| Crystal | Space group | System | Method | Remark | Result |
|---|---|---|---|---|---|
| HfNb2MoC4 | C2/m | - | GGA-PBEsol | - | DOS near E_F (about ±0.2 eV) 0.416 states/eV per atom |
| Pt5Au | No. 189 | keeping the Pt5Cu lattice | MN12-L | - | DOS near E_F (about ±0.2 eV) 1.477 states/eV per atom |
| MgRh4CoGa2 | No. 123 | [001], [110] shear strain component = +3.6% | v2-sregTM | - | DOS near E_F (about ±0.2 eV) 0.704 states/eV per atom; electron spin polarization in an energy window around E_F -31.24 %; maximum local spin moment 1.977 μB |
| CaEuFe4Si4 | No. 65 | (010) in-plane biaxial strain of -2% | r2SCAN meta-GGA | - | DOS near E_F (about ±0.2 eV) 0.581 states/eV per atom; electron spin polarization in an energy window around E_F 61.20 %; maximum local spin moment 6.665 μB |
| HgIrLi2 | No. 139 | - | GGA-PBEsol | - | DOS near E_F (about ±0.2 eV) 0.398 states/eV per atom |
| V5Se4 | No. 87 | ε_[100] = +4.5%, uniaxial | DFT-LDA | - | DOS near E_F (about ±0.2 eV) 0.777 states/eV per atom |
| Hf5Sb | No. 65 | under 0.5 GPa pressure | r2SCAN meta-GGA | - | DOS near E_F (about ±0.2 eV) 0.898 states/eV per atom |
| Y2ZrIr3 | No. 123 | ε_biax = +2% in the (001) plane, all other strains zero | LAK | doubtful | DOS near E_F (about ±0.2 eV) 0.525 states/eV per atom |